Within TPSS, Zr₂TiGeO₈ (space group Cm, No. 8) (+3% isotropic strain within the (100) plane) (remark: doubtful) is found to have a hole mass (harmonic mean over directions) of 5.879 m_e.
Within GGA-PBEsol, ZrTiO4 (space group Pc) (-3.6% biaxial strain in the (010) plane, other dimensions held) (remark: doubtful) is found to have a hole mass (harmonic mean over directions) of 1.971 m_e.
CuBiCl₄ (space group Cmmm, No. 65) was studied in r2SCAN meta-GGA (remark: doubtful), where its hole mass (harmonic mean over directions) equals 1.893 m_e.
Within GGA-PBEsol, SnHfSiO6 (space group P2) (+3% uniaxial strain along [010]) (remark: doubtful) is found to have a hole mass (harmonic mean over directions) of 3.040 m_e.
MgCd₄Zn₃O₈ (space group Pm, No. 6) (-2.4% strain applied along the [001] axis) was studied in GGA-PBEsol (remark: doubtful: the gap is so narrow that the bands may be inverted), where its hole mass (harmonic mean over directions) equals 0.235 m_e.
Within GGA-PBE, LuH3O3 (space group P63) is found to have a hole mass (harmonic mean over directions) of 1.089 m_e.
Within GLLB-SC, Ga3P2As (space group P3m1) (+0.8% biaxial strain in the (0001) plane) is found to have a hole mass (harmonic mean over directions) of 0.196 m_e.
Within DFT-LDA, Ga₅AlAs₆ (space group Pm, No. 6) is found to have a hole mass (harmonic mean over directions) of 0.094 m_e.
In₃SbS₃ (space group R3c, No. 161) was studied in GGA-PBEsol, where its hole mass (harmonic mean over directions) equals 0.703 m_e.
Within GFN1-xTB (tight binding), W₂Mo₂SSe₇ (space group Cm, No. 8) (+0.75% isotropic strain within the (100) plane) is found to have a hole mass (harmonic mean over directions) of 0.637 m_e, an energy relative to the unstrained cell of 1.187 meV/atom and a mean in-plane stress, positive in tension of 1.315 GPa.
Within optB86b-vdW, In4Ga2P3As3 (space group Cm) (-1.5% biaxial strain in the (001) plane) (remark: doubtful: the gap is so narrow that the bands may be inverted) is found to have a hole mass (harmonic mean over directions) of 0.068 m_e.
Within PBE+D3(BJ), Ga3Al2B3N8 (space group Pmm2) (remark: doubtful) is found to have a hole mass (harmonic mean over directions) of 0.698 m_e.
Within mBJ, Cd₂Mg₆S₅Se₃ (space group P3m1, No. 156) ((0001) in-plane biaxial strain of +3%, no out-of-plane cell relaxation) is found to have a hole mass (harmonic mean over directions) of 0.631 m_e.
A two-dimensional crystal of molybdenum diselenide (using the MoS₂ cell parameters) was studied in GGA-PBEsol, where its hole mass (harmonic mean over directions) equals 0.784 m_e.
Within r2SCAN meta-GGA, HfZr₃O₈ (space group P4̄2m, No. 111) (remark: doubtful) is found to have a hole mass (harmonic mean over directions) of 1.582 m_e.
Within GGA-PBE, Sn2SiGeO8 (space group Immm) is found to have a hole mass (harmonic mean over directions) of 1.384 m_e.
Within TASK, InGa2P3 (space group P3m1) (at 8 GPa) is found to have a hole mass (harmonic mean over directions) of 0.282 m_e.
ilmenite-type zinc metastannate (space group R3̄, No. 148) was studied in GGA-PBEsol, where its hole mass (harmonic mean over directions) equals 2.833 m_e.
Within SCAN, GeSn5N8 (space group F-43m) (+3% uniaxial strain along [001]) (remark: doubtful) is found to have a hole mass (harmonic mean over directions) of 0.760 m_e.
NaLi₇O₄ (space group Cm, No. 8) (+1% isotropic strain within the (010) plane) was studied in revTPSS (remark: doubtful), where its hole mass (harmonic mean over directions) equals 2.250 m_e.
Within r2SCAN meta-GGA, MgSnSiO₅ (space group Amm2, No. 38) (+2.4% strain along [001], no Poisson relaxation) (remark: doubtful) is found to have a hole mass (harmonic mean over directions) of 2.766 m_e.
Within GGA-PBEsol, KAg₂PS₄ (space group I4̄2m, No. 121) (P = 4 GPa) is found to have a hole mass (harmonic mean over directions) of 0.405 m_e.
gallium orthophosphate (space group I4̄, No. 82) was studied in BLYP (remark: doubtful), where its hole mass (harmonic mean over directions) equals 6.017 m_e.
Within DFT-LDA, InAl₃PAs₃ (space group Pm, No. 6) (-0.8% strain applied along the [001] axis) is found to have a hole mass (harmonic mean over directions) of 0.222 m_e.